Simulation summary

In3HfSc2 [P4/mmm, no. 123] | HSE06 | formation energy per atom -0.41 eV per atom
Ti8CuRuRh2 [I4/mmm] | SOGGA11 | DOS near E_F (about ±0.4 eV) 0.834 states/eV per atom
BiNa2IO6 [Fm-3m, no. 225] | HSE06 (remark: doubtful: two programs disagree under PBEsol) | formation energy per atom -0.99 eV per atom
Rh4Zr4As3P [P-43m, no. 215] | PBEsol | speed of sound (longitudinal, polycrystalline) 5.619 km s⁻¹ | polycrystalline transverse sound velocity 2.822 km s⁻¹ | θ_D from elastic constants 359.3 K
Na3TeO3F3 [R3], at 3 GPa | HSE06 | theoretical minimum vertical band gap 4.855 eV
Nb3Co2Mg3 [P-62m] | LDA | theoretical band gap 0.00 eV
AlAgCsFrCl6 [F-43m, no. 216] | PBEsol | static dielectric constant κ 9.4
Be6S5O [P31m, no. 157], +1.6% (0001) biaxial strain | mBEEF | atomic volume 13.2 Å3/atom
In3As2 [R-3m, no. 166], in the Sc3As2 lattice | HSE06 | lowest Γ-point phonon frequency excluding acoustic modes (imaginary reported as negative) 55.26 cm⁻¹
Zn2SSe [P-4m2, no. 115], +1.6% (001) biaxial strain | HSE06 | theoretical band gap 2.76 eV
AgGeSb [P63mc] | MACE-MPA-0 (machine-learned potential) | lowest Γ-point phonon frequency excluding acoustic modes (imaginary reported as negative) 28.44 cm⁻¹
In4As2PSb [I-4] | sX-LDA | theoretical band gap 0.28 eV
BGaAl3As5 [Imm2, no. 44] | SevenNet-0 (machine-learned potential) | atomic volume 21.4 Å3/atom
1T-Gd2CCl2 [P-3m1] | r²SCAN+D3(BJ) | net magnetic moment μ 2.80 μ_B/atom
CsI2 [C2/m, no. 12], +2.25% [010]/[100] shear strain | MACE-MPA-0+D3(BJ) (machine-learned potential) | ΔE vs. the undeformed cell 0.161 meV/atom | σ_shear 0.043 GPa
CoV6Se2 [P-62m, no. 189] | AM05 | formation energy per atom -0.26 eV per atom